C12H10CuN12 (P-1), +1.5% biaxial strain in the (001) plane by r²SCAN+D3(BJ) -> largest H–ligand distance in the first coordination shell 1.083 Å, εzz (z normal to the (001) plane) -1.196 %